Calculated properties

formula & symmetry & system & functional & remark & ΔH$_{f}$ [eV/atom] & experiment \\
\hline
RhFe$_{3}$ & #59 & - & DFT-PBEsol & doubtful & 0.01 & - \\
LaCsSe$_{2}$ & #166 & - & DFT-r2SCAN & - & -2.10 & - \\
Ca$_{2}$Cu$_{2}$ZnO$_{2}$S$_{2}$ & #139 & - & DFT-HSE06 & - & -1.57 & - \\
HfSn$_{4}$Se$_{7}$Te$_{3}$ & #156 & - & DFT-HSE06 & doubtful: it includes the strain energy of another functional's geometry & -0.50 & - \\
H8P2ClF & F-43m & - & DFT-r2SCAN & - & -0.36 & - \\
SnGe4Se3Te2 & I4mm & - & DFT-r2SCAN & - & -0.13 & - \\
Al$_{2}$Ga$_{2}$Sb$_{3}$As & #156 & - & DFT-r2SCAN & - & -0.29 & - \\
Pb2HfNbO6 & P4/mmm & - & SevenNet-0 (machine-learned potential) & - & -2.26 & - \\
Pt$_{2}$Cu$_{4}$Al & #12 & - & DFT (LDA) & doubtful: it includes the strain energy of another functional's geometry & -0.30 & - \\
Co$_{3}$Zn$_{2}$Pb & #164 & - & DFT-r2SCAN & - & 0.32 & - \\
SrAg6As2 & P4/mmm & - & vdW-DF2 & doubtful: it includes the strain energy of another functional's geometry & -0.16 & - \\
Nb3P4 & Immm & - & DFT-PBEsol & - & -0.37 & - \\
Ag$_{2}$CdGeS$_{3}$Se & #8 & - & DFT-r2SCAN & - & -0.43 & - \\
Nb2Rh2AlSb & I-42d & - & rev-vdW-DF2 & doubtful: it includes the strain energy of another functional's geometry & -0.46 & - \\
Ti3Cu2Ga3 & P-62m & - & DFT-PBEsol & - & -0.33 & - \\
In$_{7}$P$_{2}$AsSb$_{4}$ & #160 & - & DFT-r2SCAN & - & -0.25 & - \\
W$_{2}$S$_{3}$Se & #160 & R3m ordering, 20% unlike pairs & PET-OMAD-S+D3(BJ) (machine-learned potential) & - & -0.91 & - \\
In$_{3}$NP$_{2}$ & #156 & - & optB88-vdW & doubtful: it includes the strain energy of another functional's geometry & -0.05 & - \\
LaN$_{2}$ & #225 & - & MACE-MPA-0 (machine-learned potential) & - & 0.26 & - \\
Cd$_{2}$PbS$_{3}$ & #164 & - & SCAN & doubtful: it includes the strain energy of another functional's geometry & -0.65 & - \\
Hf5Pt3 & P-4m2 & - & MS-B86bl & doubtful: it includes the strain energy of another functional's geometry & -0.79 & - \\
CdScAlSe2Te2 & C2 & - & PET-MAD-S 1.6 (machine-learned potential) & - & -0.97 & - \\
AuCu$_{3}$ & #25 & - & DFT-PBEsol & - & 0.00 & AuCu3 (L12, Pm-3m): formation enthalpy = -26.8 kJ/mol \\
Nb$_{4}$Co$_{3}$Ni$_{3}$Al$_{2}$ & #6 & - & AM05 & doubtful: it includes the strain energy of another functional's geometry & -0.34 & - \\